| crystal | case | method | angle F-C-F [degrees] |
|---|---|---|---|
| gaseous CF2ClBr⁺ | doublet, cation of: bromochlorodifluoromethane | ωB97X-D3(BJ) | 113 |